{"compound": "Sr7CaCoFe7O24", "space_group": "R3m, #160", "method": "r²SCAN+U", "magnetisation [T]": 0.75, "spin polarisation at Fermi level [%]": 80}
{"compound": "CoCrS3", "space_group": "P21/m, #11", "method": "DFT (r2SCAN)", "magnetisation [T]": 0.43}
{"compound": "RbCaMn2I8", "space_group": "P-3, #147", "method": "r²SCAN+U+rVV10", "magnetisation [T]": 0.21, "spin polarisation at Fermi level [%]": 100}
{"compound": "VCoIrAl", "space_group": "F-43m, #216", "method": "DFT (r2SCAN)", "magnetisation [T]": 0.45, "spin polarisation at Fermi level [%]": 100}
{"compound": "TiVCo", "space_group": "Cmcm", "method": "DFT (r2SCAN)", "magnetisation [T]": 0.24, "spin polarisation at Fermi level [%]": 46}
{"compound": "NiPd2", "space_group": "Pnma, #62", "method": "DFT (r2SCAN)", "magnetisation [T]": 0.46, "spin polarisation at Fermi level [%]": -63}
{"compound": "Fe2OsBr8", "space_group": "C2/m, #12", "method": "r²SCAN+U+rVV10", "magnetisation [T]": 0.22}
{"compound": "Fe19Si12O48", "space_group": "P-1, #2", "method": "r²SCAN+U", "magnetisation [T]": 0.027}